Simulation summary

* (benzene)(1,3-cyclohexadiene)ruthenium adsorbed on amorphous SiO2 with 4.1 F per nm², molecular adsorption, coverage 0.69 nm⁻²: r2SCAN+rVV10 (remark: not checked against measurements; one small patch, and a learned potential made the glass; the surface is metastable, as it has a lower form) electronic adsorption energy ΔE$_{ads}$, exothermic negative -0.68 eV
* diamond cubic Si (Fd-3m), Ge on Si's site next to Zn on Si's site, charge -1, spin 1/2, about Cs symmetry, nucleus: Si with 4 Si at 2.35 to 2.36 Å, 5.97 Å from the atom with the most spin: HSE06 (remark: sensitive to the k-mesh) spin-up minus spin-down electron count in the atom's Voronoi cell 0.024 electrons, s-orbital spin population in the atom's PAW sphere 0.001 electrons, atomic p spin population ρ$_p$ (PAW sphere) 0.010 electrons, d contribution to the site's PAW-sphere spin magnetisation 0.001 electrons
* β-carborundum, interstitial lanthanum diffusion, path: the lowest for long-range travel, charge +3: r²SCAN (remark: not checked against measurements) lowest principal value of the migration dipole tensor, P$_{saddle}$ − ⟨P$_{ground}$⟩ with the ground state averaged over its orientations (positive when it dilates the lattice) -17.1 eV, intermediate principal value of the saddle-point elastic dipole tensor relative to the orientation-averaged ground state (positive = expansive) 8.1 eV, ΔP$_{max}$, largest principal elastic dipole of the transition state after subtracting the orientation-averaged ground-state dipole (positive for dilatation of the crystal) 11.9 eV
* amorphous InGaZnO$_4$ cooled from the melt at 3 K/ps, O atom (neighbours Ga at 1.87 Å (which has 4 O), Ga at 1.91 Å (5 O), Zn at 2.15 Å (4 O), Zn at 2.24 Å (3 O); 3.17 Å from the defect) at an O vacancy (charge 0; the missing O was bonded to 1 Ga and 3 Zn; nearest metals Ga at 1.6 Å, Zn at 1.8 Å, Zn at 1.8 Å, Zn at 3.1 Å and Ga at 3.4 Å): r2SCAN ΔSCF (remark: not checked against measurements; a learned potential made the glass) XPS chemical shift ΔE$_b$ of the O 1s level relative to its mean in the defect-free film 0.98 eV
* a free-standing (001) film of 6 cation layers cut from polar orthorhombic (Pca21) HfO2, polar axis c, with 1 × (O replaced by N on the positive face and H⁺ added on the negative face) per 26 Å² cell: r2SCAN+rVV10 (remark: the same calculation in HSE06 missed its lab check; sensitive to the arrangement of H; the k-mesh can miss a band edge) IP (bulk VBM, P⁺ surface) 7.43 eV, bulk-referenced ionization potential of the negatively polarized surface 6.87 eV
* reaction Ru(EtCp)(dmpd)(g) + 28 O3(g) → Ru(s) + 14 CO2(g) + 10 H2(g) + 28 O2(g), dmpd: 2,4-dimethylpentadienyl: ωB97M(2) with measured sublimation enthalpies (remark: the same calculation in ωB97M-V missed its lab check) ΔH(298 K) of reaction -108.84 eV
* an O vacancy near the interface of amorphous SiO2 on amorphous InGaZnO4, 0.1 Å into the amorphous SiO2 from interface 2, at a site bonded to 2 In + 1 Si: r²SCAN (remark: one site in one model; a nearby site is lower; a lower state of another sort isn't counted; the same calculation in HSE06 missed its lab check) trap energy E$_T$ − E$_V$ for the +2/0 transition, with respect to the a-InGaZnO$_4$ valence band 1.00 eV
* Ge(110) surface with Cl termination, reaction P(SiH3)3(g) + Cl* → P(SiH3)2* + SiH3Cl(g) (exchange with a surface group; the two bonds swap partners) at a surface Ge atom, slab model with a 1.36 nm² lateral cell: transition-state theory on r2SCAN+rVV10 (remark: not checked against measurements; includes the strain of a crowded layer) decadic logarithm of the rate per available site in 1/s, from the gas phase over the barrier, at 1 Torr and 300 °C -19.3, decadic logarithm of the rate per available site in 1/s, from the gas phase over the barrier, at 1 Torr and 400 °C -16.6, decadic logarithm of the rate per available site in 1/s, from the gas phase over the barrier, at 1 Torr and 500 °C -14.5, log10(k/s⁻¹) from the adsorbed state at 300 °C -11.4, log10(k/s⁻¹) from the adsorbed state at 400 °C -8.3, log10(k/s⁻¹) from the adsorbed state at 500 °C -6.0
* thermal ALD growth of iridium on Ir(111) using Ir(acac)(CO)$_2$–NH$_3$–H$_2$ cycles, doses: 10 Pa for 2 s then 100 Pa for 10 s then 100 Pa for 10 s, with 5 s purges, acac: acetylacetonate: a mean-field microkinetic model on RPBE//rev-vdW-DF2 (worse than guessing on published processes) (remark: this model missed its lab check; the model has no sink for the precursor's carbon, so any that stays limits growth; no growth of Ir; that may be false, as this functional puts deposition too far uphill) net GPC (Ir, 100 °C) 0.00 atoms/nm², net GPC (Ir, 400 °C) 0.074 atoms/nm²
* PtSi (platinum monosilicide) (Pnma, orthorhombic), free-standing wire, 0.86 nm across and running along [010],, modeled as a periodic Pt$_7$Si$_7$ cell of 14 atoms: PBEsol on rescaled r2SCAN geometries (remark: this method missed its lab check on elements' work functions; partly reconstructed from the ideal cut) WF 4.79 eV
* β-phase Si$_3$N$_4$ (0001) surface functionalized with NH$_2$ at 6.0 groups/nm² and NH at 6.0 groups/nm², etch step (*N)2ZrF2 + HCl(g) → (*N)ZrClF2 + *NH (HCl breaking the Zr-N back bond; once the site has reacted with 1 HF; Zr in place of the reacting Si atom; the site also has a dative bond to *NH; the site also has a dative bond to *NH2), simulation box with 1.50 nm² in-plane area: rev-vdW-DF2//r2SCAN+rVV10 (remark: not checked against measurements; other bonds change too) reaction energy from separated reactants to product at the most favorable site found -1.12 eV
* a-TiO$_2$ slab with 4.1 surface OH per nm², reaction O-H* + Ru(PhEt)(Et-chd) → O-Ru(Et-chd)(PhEt·H)* (Ru(PhEt)(Et-chd) = (1-ethyl-1,4-cyclohexadiene)(ethylbenzene)ruthenium), 1.46 nm² of surface per supercell: HSE06-D3(BJ)//r2SCAN+rVV10 (remark: r2SCAN+rVV10 missed its lab check on barriers; a higher saddle may lie on the way; a lower path may exist; one patch of a glass that a learned potential made; the saddle covers only part of the step) saddle-point energy relative to the isolated reactants -0.28 eV
* bare Mo(110), reaction MoO2Cl2 → MoO2Cl* + Cl*, 1.12 nm² cell, gas at 10 Pa: transition-state theory on optB88-vdW//r2SCAN+rVV10 (remark: r2SCAN+rVV10 missed its lab check on sticking probabilities; an upper limit; no saddle was found) base-10 logarithm of the reactive sticking coefficient, 250 °C 0.0
* SiClN(C(CH$_3$)(NCH(CH$_3$)$_2$))(CH(CH$_3$)$_2$)* → SiN(C(CH$_3$)(NCH(CH$_3$)$_2$))(CH(CH$_3$)$_2$)* + Cl* on the Ni/Si-terminated NiSi(111) surface: harmonic transition-state theory on RPBE//rev-vdW-DF2 300 °C reverse rate constant per site at unit coverages, log10(k/s⁻¹) -1.1
* the reaction CH2NH2* → CHNH2* + H* on Si-terminated tetragonal MoSi2(112): r2SCAN+rVV10//rev-vdW-DF2 (remark: the same calculation in rev-vdW-DF2 missed its lab check) activation energy (E$_a$) relative to the adsorbed reactant state 1.51 eV
* wurtzite GaN with Gd on 16.7% of the cation sites, (0001) film at +3% biaxial strain, one quasi-random Ga40Gd8N48 cell: PBEsol (remark: the same calculation in r2SCAN+rVV10 missed its lab check) in-plane optical dielectric constant (perpendicular to c) 6.67, ε$_∞$,∥ 6.68